DFT results

formula & space group & functional & result \\
\hline
monoclinic Ba₂MgAl₂ & C2/m & r2SCAN meta-GGA & average volume of barium atoms by Bader partitioning 33.2 Å3; average volume of magnesium atoms by Bader partitioning 13.5 Å3; average volume of aluminum atoms by Bader partitioning 44.8 Å3 \\
Ag4Zn15Al & P4/mmm & r2SCAN meta-GGA & average volume of silver atoms by Bader partitioning 17.8 Å3; average volume of zinc atoms by Bader partitioning 14.2 Å3; average volume of aluminum atoms by Bader partitioning 12.1 Å3 \\
monoclinic TlSb₅S₈ & Pc & r2SCAN+rVV10 & average volume of thallium atoms by Bader partitioning 29.0 Å3; average volume of antimony atoms by Bader partitioning 22.6 Å3; average volume of sulfur atoms by Bader partitioning 27.2 Å3 \\
tetragonal Nb₄Rh₅As₅ & I-4 & r2SCAN meta-GGA & average volume of niobium atoms by Bader partitioning 14.2 Å3; average volume of rhodium atoms by Bader partitioning 19.0 Å3; average volume of arsenic atoms by Bader partitioning 21.3 Å3 \\
Sr3Ga5 & Cmcm & r2SCAN meta-GGA & average volume of strontium atoms by Bader partitioning 20.7 Å3; average volume of gallium atoms by Bader partitioning 27.9 Å3 \\
BaCu6Te6S & P2 & r2SCAN meta-GGA & average volume of barium atoms by Bader partitioning 27.1 Å3; average volume of copper atoms by Bader partitioning 14.5 Å3; average volume of tellurium atoms by Bader partitioning 33.2 Å3; average volume of sulfur atoms by Bader partitioning 20.1 Å3 \\
tetragonal Cr₈Ir & I4/mmm & r2SCAN meta-GGA & average volume of chromium atoms by Bader partitioning 12.3 Å3; average volume of iridium atoms by Bader partitioning 20.1 Å3 \\
trigonal AsTe₂ & P-3m1 & r2SCAN+rVV10 & average volume of arsenic atoms by Bader partitioning 21.9 Å3; average volume of tellurium atoms by Bader partitioning 30.4 Å3 \\
Sr6RhRu2O12 & C2/m & r2SCAN meta-GGA & average volume of strontium atoms by Bader partitioning 16.3 Å3; average volume of rhodium atoms by Bader partitioning 10.8 Å3; average volume of ruthenium atoms by Bader partitioning 9.9 Å3; average volume of oxygen atoms by Bader partitioning 13.3 Å3 \\
trigonal CsLiPuBr₆ & P-31c & r2SCAN+U & average volume of cesium atoms by Bader partitioning 40.2 Å3; average volume of lithium atoms by Bader partitioning 4.1 Å3; average volume of plutonium atoms by Bader partitioning 19.2 Å3; average volume of bromine atoms by Bader partitioning 41.8 Å3 \\
monoclinic Zn₁₁GaSn & C2/m & r2SCAN meta-GGA & average volume of zinc atoms by Bader partitioning 15.1 Å3; average volume of gallium atoms by Bader partitioning 16.5 Å3; average volume of tin atoms by Bader partitioning 24.1 Å3 \\
monoclinic CrP₂O₈ & C2/c & r2SCAN meta-GGA & average volume of chromium atoms by Bader partitioning 6.7 Å3; average volume of phosphorus atoms by Bader partitioning 2.8 Å3; average volume of oxygen atoms by Bader partitioning 15.0 Å3 \\
triclinic CuAu₈Al₂ & P-1 & r2SCAN meta-GGA & average volume of copper atoms by Bader partitioning 12.0 Å3; average volume of gold atoms by Bader partitioning 20.4 Å3; average volume of aluminum atoms by Bader partitioning 5.9 Å3 \\
rhombohedral Al₂SnO(BO₃)₂ & R32 & r2SCAN meta-GGA & average volume of aluminum atoms by Bader partitioning 3.6 Å3; average volume of tin atoms by Bader partitioning 19.5 Å3; average volume of boron atoms by Bader partitioning 1.6 Å3; average volume of oxygen atoms by Bader partitioning 17.9 Å3 \\
cubic FeNiRuGe & F-43m & r2SCAN meta-GGA & average volume of iron atoms by Bader partitioning 10.2 Å3; average volume of nickel atoms by Bader partitioning 11.3 Å3; average volume of ruthenium atoms by Bader partitioning 15.8 Å3; average volume of germanium atoms by Bader partitioning 13.0 Å3 \\
rhombohedral Cs₂Sr(TeO₃)₂ & R-3m & r2SCAN meta-GGA & average volume of cesium atoms by Bader partitioning 34.2 Å3; average volume of strontium atoms by Bader partitioning 17.2 Å3; average volume of tellurium atoms by Bader partitioning 21.9 Å3; average volume of oxygen atoms by Bader partitioning 19.0 Å3 \\